First-principles data

At the r²SCAN level, the Ti-Mg pair (TiHf–MgHf) in monoclinic hafnium oxide [P2_1/c, No. 14] (q = -2) (remark: such values missed their lab check) shows an O 1s BE shift vs. defect-free bulk in the initial-state approximation (single atom 4.1 Å from the defect centre, higher-valued of 2 environments at this distance) of -0.51 eV.